DFT results

Within PET-OMat-S (machine-learned potential), Cs2Cu2HfSe4 [C222] is found to have a bulk modulus of 27 GPa.
ZrTa3Ga2 [Fmm2] was studied in PET-OMAD-S (machine-learned potential), where its bulk modulus equals 157 GPa.
Ru6Rh6CuNi3 [Fmm2] was studied in SevenNet-l3i5 (machine-learned potential), where its bulk modulus equals 255 GPa.
Mg2GaBiO6 [R3] was studied in MACE-MPA-0 (machine-learned potential), where its bulk modulus equals 151 GPa.
TiTaCo4Pt2 [Pmm2] was studied in PBEsol, where its bulk modulus equals 248 GPa.
Li2Sc2SiS6 [Cc] was studied in MACE-MPA-0+D3(BJ) (machine-learned potential) (remark: doubtful: it relaxed to a cell whose proportions differ from the given one's by over 8%), where its bulk modulus equals 37 GPa.
LiPtSn [F-43m] was studied in HSE06, where its bulk modulus equals 87 GPa.
MnMoP2 [P6_3/mmc] was studied in PBEsol, where its bulk modulus equals 205 GPa.